At the AMSET (on r2SCAN's bands) level, Mg2Na2O12S3 (C2/c, no. 15) shows a μn (photodiode) of 21.2 cm²/(V s) and a hole drift mobility in the photodiode of 2.2 cm²/(V s).

According to r²SCAN, the Si4Y3Zn4 (121) surface (Immm, no. 71) has a surface formation energy of 0.86 J/m².

According to DD-RSH-CAM with spin-orbit coupling, Al2MgS2Te2 (R-3m, no. 166) has a computed bandgap of 3.25 eV.

According to HSE06, CdMg2O4Zn (Pmn2_1, no. 31) has a computed bandgap of 3.14 eV.

At the Boltzmann equation in the hybrid HSE06 level, CaGeO5Sn (C2/c, no. 15) shows an off-diagonal share of the lattice thermal conductivity at 300 K in an HSE06 BTE calculation of 26.45 %, a κL,max/κL,min at 300 K (HSE06, BTE) of 1.44, a HSE06 lattice thermal conductivity along the least conductive direction at 300 K of 1.78 W/(m·K), an average phonon linewidth as a percentage of frequency at 300 K from a BTE calculation at the HSE06 level of 5.99 % and a HSE06-BTE ⟨κl⟩ at 300 K of 2.08 W/(m·K).

At the HSE06 level, BaLi2S4Si (I-42m, no. 121) shows a computed bandgap of 3.69 eV.

According to r2SCAN+rVV10, ordered InAs0.25P0.75 (Amm2, no. 38) has a computed Kane energy at the minimum direct band gap of 13.01 eV.

According to r²SCAN, B4HfTa (P6/mmm, no. 191) has a ΔHf of -0.89 eV/atom.

According to the Bethe-Salpeter equation for an X-ray absorption spectrum (on r2SCAN's bands), Sr3Nb2O8 (R-3m) has a Bethe–Salpeter O 1s photoabsorption cross section at the lowest-energy peak of 2.53 Mb.

At the r2SCANh level, Ca6O8Sn (Fm-3m, no. 225) shows an ε∞ of 3.22, a frequency of the lowest-lying optic mode at the zone centre of 130 1/cm and a highest zone-centre vibrational frequency including the LO shift of 594 1/cm.

According to r2SCANh, Ga4O8Ti (C2/m, no. 12) has a computed bandgap of 3.97 eV.

According to r2SCAN+rVV10, the (010) surface of orthorhombic MgSiN2 (Pna21) has a surface formation energy of 2.35 J/m².